Computed values

## gas-phase reaction MoO2Br2 → MoO2Br + Br
PBE0-D3(BJ) results
R(Mo-Br_LG) in the reactant, LG = leaving group: 2.392 Å
summed Wiberg-Mayer bond order to the departing ligand: 0.88
relaxed force constant (1/compliance constant) of the scissile bond: 239 N/m
atoms-in-molecules (AIM) charge on the leaving ligand in the reactant: -0.43 e
unrelaxed electronic dissociation energy: 379 kJ mol⁻¹

## gas-phase reaction MoOBr4 → MoOBr3 + Br
PBE0-D3(BJ) results
R(Mo-Br_LG) in the reactant, LG = leaving group: 2.439 Å
summed Wiberg-Mayer bond order to the departing ligand: 0.89
relaxed force constant (1/compliance constant) of the scissile bond: 161 N/m
atoms-in-molecules (AIM) charge on the leaving ligand in the reactant: -0.38 e
unrelaxed electronic dissociation energy: 225 kJ mol⁻¹